Computed values

ωB97M-V//ωB97X-D3(BJ) predicts that the vapor-phase elimination of atomic H from P(O)H2 to give P(O)H (remark: not checked against measurements) has a bond dissociation energy (BDE) at 0 K of 1.98 eV. r2SCAN predicts that a Ta substitutional on Sn complexed with an Al substitutional on Sn in cassiterite (stannic oxide) (charge 0, atom: Al with 6 O at 1.91 to 2.08 Å, part of the defect) has an Al Bader charge q (ground state) of 2.53 e.